formula  space group  case  functional  remark  electron affinity χ [eV]  observed
rhombohedral ordered Rb0.5Na0.5HgBr3(11-20)  #148  3.6 Å slab  r2SCAN  doubtful: the cells may differ in a second way, such as a distortion that only some of them made, so their differences needn't come from the stated change  3.35  -
rhombohedral SnSe2  #166  two-dimensional crystal, thickness of 5 layers  PBEsol+D3(BJ)  -  5.36  SnSe2 (P-3m1): electron affinity = 5.18 eV (n-type)
FeF2  C2/m  (110) surface, 12.0 Å film  r2SCAN  not the ground state  3.81  -
orthorhombic AgAlS2(100)  #33  6.6 Å slab  optB88-vdW  -  3.64  -
Cd2ZnSeTe2  Cmc21  (100) surface, 19.8 Å film  sX-LDA  -  4.23  -
orthorhombic ordered Sb2S1.5Se1.5  #26  two-dimensional crystal, 1L  LDA  doubtful  4.70  -
monoclinic Cs2SrZn2Se4(010)  #12  8.4 Å slab  r2SCAN  -  2.29  -
monoclinic LaAsP(001)  #14  10.1 Å slab  HSE06  -  3.06  -
monoclinic RbHgSbSe3(001)  #14  12.6 Å slab  PBEsol  -  2.97  -
monoclinic Al2O3(010)  #15  8.6 Å slab  r2SCAN+D3(BJ)-ATM  -  3.12  Al2O3 (phase not stated): electron affinity = 1.35 eV
orthorhombic ordered Sc0.4In0.4Ga0.2N(010)  #71  6.8 Å slab  BEEF-vdW  -  3.74  -
tetragonal ordered Sn0.8Ge0.2Te(100)  #79  14.7 Å slab  HSEsol  doubtful: the k-mesh, or the interpolation on it, may be too coarse  3.68  -
hexagonal Te2Se  #186  two-dimensional crystal, thickness of 2 layers  r2SCAN+D3(BJ)  doubtful  5.29  -
scheelite-type HfGeO4(101)  -  13.2 Å slab  PBEsol  -  2.83  -
trigonal Sn2GeSe3(11-20)  #156  8.2 Å slab  WC  -  3.95  -
orthorhombic LuScS2Br2  #25  two-dimensional crystal, thickness of 2 layers  r2SCAN+D3(BJ)  doubtful  4.54  -
monoclinic Tl2Se3(010)  #15  12.6 Å slab  WC  -  3.86  -
TlNbOBr4  C2  sheet, 1 layer  HSE06  -  5.23  -
Sn2SSe3  Pmn21  sheet, 2 layers  HSE06+D3  doubtful  5.02  -
MnBiSe2Br  -  film with its surfaces parallel to the (001) planes, thickness ≈ 13 Å  r2SCAN  not the ground state  3.76  -
honeycomb layered Na3SbCo2O6(010)  -  13.6 Å slab  r2SCAN+rVV10  -  2.61  -
rhombohedral ordered Ga0.8Al0.2P(11-20)  #160  3.8 Å slab  PBEsol  -  3.84  -
monoclinic CaCoTeO5(010)  #15  9.2 Å slab  HSE06  -  3.37  -
rhombohedral YLuO3(10-11)  #148  9.3 Å slab  PBEsol  -  1.84  -